DFT results

Crystal	Symmetry	Case	Functional	Remark	Result
ZrTaSi2	Cmmm	-	DFT (PBE)	-	mean magnitude of the group velocity on the Fermi surface 5.063 10⁵ m/s
Rb2S3	Cmc21	-	PBE+D3(BJ)	-	theoretical Eg^dir 1.440 eV
Mn3Ir2Al3	P-6m2	-	DFT (PBE)	-	formation energy per atom -0.38 eV atom⁻¹
VWCN	R3m	+2% uniaxial strain along [0001]	LAK	-	theoretical bandgap energy 0.00 eV
TiTaAl6	C2/m	-	DFT (PBEsol)	-	lattice parameter a 9.367 Å; b-axis lattice constant 3.817 Å; c 7.639 Å; D_calc 5.205 g/cc; avg. NN distance rNN 2.695 Å; β (conventional cell) 114.1 deg
AlWN2	P-3m1	-	SCAN	-	density of states N(E) averaged over approximately EF ± 0.2 eV 0.222 states/eV per atom; mean magnitude of the group velocity on the Fermi surface 7.602 10⁵ m/s
PtPb3Se3Te	P4/mmm	-	r2SCAN meta-GGA	-	volume per atom 27.3 Å³ per atom
Pb4SSeTe2	C2/m	-0.75% uniaxial strain along [100]	rev-vdW-DF2	doubtful	average electron effective mass 0.13 m₀
Pb2GeSe3	P-3m1	+1% biaxial strain in the (10-10) plane	DFT (PBEsol)	-	theoretical bandgap energy 0.00 eV
GeSi2C2Sn	P3m1	+2.25% biaxial strain in the (0001) plane	PBE+rVV10L	doubtful	density of states N(E) averaged over approximately EF ± 0.4 eV 0.097 states/eV per atom
InAlAsBi	Pmm2	-	PET-OMat-S (machine-learned potential)	-	bulk modulus K 43 GPa
SnSi5C6	P3m1	-0.75% biaxial strain in the (10-10) plane	DFT (PBEsol)	-	volume per atom 11.1 Å³ per atom